Within DFT (LDA), a slab model of the (001) surface of NiSi (~11 Å thick) is found to have a DOS within ~0.2 eV of E<sub>F</sub> of 0.393 states/eV per atom.
Ga3PAsSb (P3m1) was studied in DFT-PBE, where its DOS within ~0.2 eV of E<sub>F</sub> equals 0.026 states/eV per atom.